{"compound": "TaRu₃B", "space_group": "No. 221", "method": "DFT-r2SCAN", "shear modulus [GPa]": 190, "Young's modulus [GPa]": 470}
{"compound": "AgCuHgSiTe₄", "space_group": "No. 82", "method": "r2SCAN+rVV10", "shear modulus [GPa]": 18, "Young's modulus [GPa]": 49}
{"compound": "WMo₃Te₈", "space_group": "No. 160", "method": "r2SCAN+rVV10", "shear modulus [GPa]": 27, "Young's modulus [GPa]": 66}
{"compound": "FeSn₂GeS₄", "space_group": "No. 1", "method": "DFT-r2SCAN", "shear modulus [GPa]": 42, "Young's modulus [GPa]": 104}
{"compound": "MoOs₃Al₂", "space_group": "No. 164", "method": "r2SCAN+rVV10", "shear modulus [GPa]": 149, "Young's modulus [GPa]": 381}
{"compound": "BeNiO₂", "space_group": "No. 156", "method": "r2SCAN+U", "shear modulus [GPa]": 84, "Young's modulus [GPa]": 219}
{"compound": "CuAl₄O₈H₃", "space_group": "No. 166", "method": "DFT-r2SCAN", "shear modulus [GPa]": 84, "Young's modulus [GPa]": 218}
{"compound": "Sr₂AgSc₂Ge₂VO₁₂", "space_group": "No. 15", "method": "DFT-r2SCAN", "shear modulus [GPa]": 44, "Young's modulus [GPa]": 116}
{"compound": "Ge₁₁S₁₄", "space_group": "No. 38", "method": "r2SCAN+D4", "shear modulus [GPa]": 15, "Young's modulus [GPa]": 38}
{"compound": "HgNpO4", "space_group": "Cmmm", "method": "r2SCAN+U", "shear modulus [GPa]": 25, "Young's modulus [GPa]": 68}
{"compound": "Cu₁₆O₇", "space_group": "No. 217", "method": "DFT-r2SCAN", "shear modulus [GPa]": 9, "Young's modulus [GPa]": 27}
{"compound": "W2Se3S", "space_group": "R3m", "method": "r2SCAN+rVV10", "shear modulus [GPa]": 38, "Young's modulus [GPa]": 92}
{"compound": "TiNb₂", "space_group": "No. 164", "method": "r2SCAN+rVV10", "shear modulus [GPa]": 12, "Young's modulus [GPa]": 34}
{"compound": "Rb2Y2Al2OS6", "space_group": "P-31m", "method": "DFT-r2SCAN", "shear modulus [GPa]": 32, "Young's modulus [GPa]": 82}
{"compound": "Rb₂KAg₃P₂", "space_group": "No. 166", "method": "r2SCAN+rVV10", "shear modulus [GPa]": 10, "Young's modulus [GPa]": 27}
{"compound": "LuAg₄", "space_group": "No. 87", "method": "DFT-r2SCAN", "shear modulus [GPa]": 34, "Young's modulus [GPa]": 91}
{"compound": "TaWNi₂B₂", "space_group": "No. 11", "method": "DFT-r2SCAN", "shear modulus [GPa]": 183, "Young's modulus [GPa]": 460}
{"compound": "Li2Lu2Y4N7", "space_group": "R3m", "method": "DFT-r2SCAN", "shear modulus [GPa]": 101, "Young's modulus [GPa]": 247}
{"compound": "Zn₂VO₄", "space_group": "No. 74", "method": "r2SCAN+U", "shear modulus [GPa]": 63, "Young's modulus [GPa]": 168}
{"compound": "Tl3VSe4", "space_group": "I-43m", "method": "DFT-r2SCAN", "shear modulus [GPa]": 8, "Young's modulus [GPa]": 21}
{"compound": "Cs5As6F", "space_group": "P-6m2", "method": "r2SCAN+rVV10", "shear modulus [GPa]": 9, "Young's modulus [GPa]": 22}
{"compound": "LiTiPtIn", "space_group": "F-43m", "method": "DFT-r2SCAN", "shear modulus [GPa]": 64, "Young's modulus [GPa]": 165}
{"compound": "Cu2CdSnTe3S", "space_group": "Cm", "method": "r2SCAN+rVV10", "shear modulus [GPa]": 21, "Young's modulus [GPa]": 56}
{"compound": "Zr₄In₂N", "space_group": "No. 141", "method": "DFT-r2SCAN", "shear modulus [GPa]": 57, "Young's modulus [GPa]": 148}